{"compound": "TiO₂ in the anatase structure", "system": "(100)-oriented film under +1% biaxial strain, space group Imma", "method": "DFT (PBEsol)", "remark": "not checked against measurements", "strain energy E_strain relative to the zero-stress cell [meV per formula unit]": 6.0, "average in-plane stress (tensile positive) [GPa]": 2.7}
{"compound": "surface-fluorinated β-Ga₂O₃(010), 11.6 F nm⁻²", "system": "ligand transfer F* + CCl4 → Cl* + CFCl3, which hands Cl to a top Ga atom (originally bonded to 3 F and 2 O), lateral cell area of 1.37 nm²", "method": "HSE06-D3(BJ)//r2SCAN+rVV10", "remark": "r2SCAN+rVV10 missed its lab check on barriers; includes a rearrangement after desorption; the saddle may be that of another motion; the surface is metastable, as it has a lower form", "overall barrier including desorption (largest rise from any state to a later one) [eV]": 0.59}